Within hybrid DFT (HSE06), ScAgAlSn (space group Pmmm) is found to have a DOS near EF (about ±0.2 eV) of 0.264 states/eV per atom, an avg. Fermi velocity vF of 9.049 10⁵ m/s, a G_VRH of 45.32 GPa, a Hill-averaged Young's modulus of 115.0 GPa, an isotropic Poisson ratio (VRH) of 0.269 and a polycrystalline longitudinal elastic wave velocity vl of 4.752 km/s.
Ta4Mo3 (space group I4/mmm) (uniaxial strain ∥ [100]: +2%) was studied in DFT (r2SCAN), where its DOS near EF (about ±0.2 eV) equals 0.813 states/eV per atom, its strain energy equals 4.376 meV atom⁻¹ and its applied uniaxial stress (σ > 0 for tension) equals 4.705 GPa.
Nb2TiTa2C5 (space group R3m) (8 GPa) was studied in rSCAN, where its DOS near EF (about ±0.2 eV) equals 0.289 states/eV per atom.
YPd2Al (space group P63/mmc) was studied in r²SCAN+SOC, where its DOS near EF (about ±0.2 eV) equals 0.550 states/eV per atom.
LuNi3Si2 (space group P6/mmm) was studied in BEEF-vdW, where its DOS near EF (about ±0.2 eV) equals 0.673 states/eV per atom.
antiperovskite Sc3InN (uniaxial strain ∥ [001]: +1.5%) was studied in DFT (r2SCAN), where its DOS near EF (about ±0.2 eV) equals 0.487 states/eV per atom, its strain energy equals 2.351 meV atom⁻¹ and its applied uniaxial stress (σ > 0 for tension) equals 2.890 GPa.
LaIr2Al2 (space group I4/mmm) was studied in DFT (r2SCAN), where its DOS near EF (about ±0.2 eV) equals 0.490 states/eV per atom, its G_VRH equals 58.58 GPa, its Hill-averaged Young's modulus equals 151.0 GPa, its elastic constant C11 equals 208.9 GPa, its elastic constant C12 equals 99.30 GPa and its elastic constant C13 equals 74.68 GPa.
BaNiGe2 (space group R-3m) was studied in WC, where its DOS near EF (about ±0.2 eV) equals 0.440 states/eV per atom and its avg. Fermi velocity vF equals 5.145 10⁵ m/s.
Within hybrid DFT (HSE06), PtCo2Ge4 (space group R-3m) is found to have a DOS near EF (about ±0.2 eV) of 0.340 states/eV per atom.
Within hybrid DFT (HSE06), Nb8Au (space group I4/mmm) (under biaxial strain of +1% in the (001) plane) is found to have a DOS near EF (about ±0.2 eV) of 0.710 states/eV per atom, a strain energy of 2.905 meV atom⁻¹ and a mean in-plane stress (negative in compression) of 2.518 GPa.
Within DFT (PBEsol), TiMoN2 (space group Pmm2) is found to have a DOS near EF (about ±0.2 eV) of 0.082 states/eV per atom.
Within hybrid DFT (HSE06), CuNi4Al5 (space group P3m1) (2 GPa) is found to have a DOS near EF (about ±0.2 eV) of 0.329 states/eV per atom.
Within DFT (PBEsol), Hf3N2 (space group R-3c) is found to have a DOS near EF (about ±0.2 eV) of 0.379 states/eV per atom.
Within DFT (PBEsol), Nb2Co2In (space group P4/mbm) (+3% uniaxial strain along [100]) is found to have a DOS near EF (about ±0.2 eV) of 0.769 states/eV per atom, a strain energy of 6.325 meV atom⁻¹ and an applied uniaxial stress (σ > 0 for tension) of 4.287 GPa.
lithium hexafluoromolybdate(IV) (Li2MoF6) (space group P312) was studied in DFT (LDA), where its DOS near EF (about ±0.2 eV) equals 0.857 states/eV per atom, its degree of spin polarisation around EF equals 100 % and its maximum spin magnetic moment on a single atom equals 1.616 Bohr magnetons.
Within MS1, CaYZn2Ga2 (space group P-3m1) is found to have a DOS near EF (about ±0.2 eV) of 0.385 states/eV per atom.
Within DFT (PBEsol), MgPt8 (space group I4/mmm) is found to have a DOS near EF (about ±0.2 eV) of 0.956 states/eV per atom.
Ta2Ru4CoNi (space group P4/mmm) (uniaxial strain ∥ [001]: -2%) was studied in DFT (r2SCAN), where its DOS near EF (about ±0.2 eV) equals 0.968 states/eV per atom and its applied uniaxial stress (σ > 0 for tension) equals -3.142 GPa.
Within WC+SOC, Hf3Nb3Ir2 (space group Pmm2) is found to have a DOS near EF (about ±0.2 eV) of 0.849 states/eV per atom.
Within DFT (LDA), AgAu (space group Pmma) is found to have a DOS near EF (about ±0.2 eV) of 0.287 states/eV per atom and an avg. Fermi velocity vF of 10.76 10⁵ m/s.
Within DFT (LDA), dibismuth tetroxide (BiO2) (space group P42/mnm) is found to have a DOS near EF (about ±0.2 eV) of 0.382 states/eV per atom.
Experiment gives Ni3Si (Pm-3m) a Young's modulus of 139.3 GPa. Within DFT (PBEsol), β1-trinickel silicide is found to have a DOS near EF (about ±0.2 eV) of 0.553 states/eV per atom, an avg. Fermi velocity vF of 1.504 10⁵ m/s, a G_VRH of 119.2 GPa, a Hill-averaged Young's modulus of 306.9 GPa, an elastic constant C11 of 355.6 GPa and an elastic constant C12 of 183.6 GPa.
Within hybrid DFT (HSE06), IrPtNi3Al5 (space group P4mm) (+1.2% biaxial strain in the (001) plane) is found to have a DOS near EF (about ±0.2 eV) of 0.240 states/eV per atom.
Within HISS, MnAu5 (space group Cmmm) is found to have a DOS near EF (about ±0.2 eV) of 0.255 states/eV per atom, a degree of spin polarisation around EF of -12.62 % and a maximum spin magnetic moment on a single atom of 4.681 Bohr magnetons.